Calculated properties

Calculations on 2H-CuAlO2 (P63/mmc) (temperature: 300, carriers: electrons, doping: 19) with r²SCAN's bands with HSE06's correction to the gap (without spin-orbit coupling) yield a computed band gap of the bands used of 3.49 eV.